| Compound | Symmetry | System | Functional | Result | expt. |
|---|---|---|---|---|---|
| trigonal Sb4SnTe7 | P-3m1, no. 164 | - | DFT (LDA) | lowest optical phonon at the zone centre (negative if imaginary) 22.19 cm⁻¹ | - |
| monoclinic LaLi2Se4Y | P2/m, no. 10 | - | DFT (r2SCAN) | computed smallest direct gap 2.064 eV | - |
| rhombohedral CdIn4O8Zn | R3m, no. 160 | +1.6% equibiaxial strain in (0001) | MACE-MPA-0 (machine-learned potential) | volume 14 Å³ per atom | - |
| orthorhombic AgSbSn | Amm2, no. 38 | - | r2SCAN+SOC | computed band gap 0.0 eV | - |
| rhombohedral HfMnO3 | R-3, no. 148 | fixed MnPtO3 cell | DFT (r2SCAN) | mean distance to the nearest neighbour 2.014 Å; mean distance from the Hf site to its 6 nearest neighbours 2.070 Å | - |
| Mg2Zn2SnPbO8 | C2/m | on the lattice of Mg2Zn2SnGeO8 | DFT (r2SCAN) | mean distance to the nearest neighbour 1.966 Å; mean distance from the Pb site to its 6 nearest neighbours 2.125 Å | - |
| tetragonal CuOSeY | P4/nmm, no. 129 | - | hybrid DFT (HSE06) | computed smallest direct gap 2.610 eV | optical gap 2.58 eV (tetragonal, powder, direct, diffuse reflection) |
| tetragonal CrRh4 | I4/m, no. 87 | -0.5% [100] uniaxial strain | r2SCAN+rVV10 | net magnetic moment 0.3 μB per atom | - |
| monoclinic PtS2SnTe2 | P2/m, no. 10 | -3.6% [100] uniaxial strain | HSE06+D3(BJ) | lowest optical phonon at the zone centre (negative if imaginary) 83.41 cm⁻¹ | - |
| MgZn2O3 | P63mc | - | DFT (r2SCAN) | formation energy -2.0 eV per atom | - |
| monoclinic BeBrCl2Cs | Cc, no. 9 | -1.2% [100] uniaxial strain | hybrid DFT (HSE06) | computed band gap 6.4 eV | - |
| hexagonal FrO2Y | P63/mmc, no. 194 | - | PET-MAD-S 1.6 (machine-learned potential) | bulk modulus 92 GPa | - |